Calculated properties

Cr3In2O8 (C2/m) by r2SCAN+rVV10 (remark: the magnetic order is undecided) → total magnetic moment per atom 0.00 μB per atom
NiZr5Sb9 (130) (P4/n), spin-restricted by DFT (r2SCAN) → work function φ 4.46 eV
VSi23O48 (C2) by DFT (r2SCAN) → bulk modulus B 37 GPa
TlCs4I5 (I4) by hybrid DFT (HSE06) → theoretical min. direct gap 4.31 eV, theoretical Eg (with SOC) 3.84 eV